Simulation summary

PBEsol+DMFT at 600 K with a fixed double counting predicts that Fe$_{3}$Pd (space group Fm-3m, #225) (double counting: fixed, kelvin: 600) has a magnetic-ion contribution to the states at the poorer edge of the DMFT gap (0 if there is no gap or a wide band sets it) of 0.0 %.

PBEsol+DMFT at 600 K with a fixed double counting predicts that Co$_{3}$RhN (space group Pm-3m, #221) (double counting: fixed, kelvin: 600) has a magnetic-ion contribution to the states at the poorer edge of the DMFT gap (0 if there is no gap or a wide band sets it) of 0.0 %.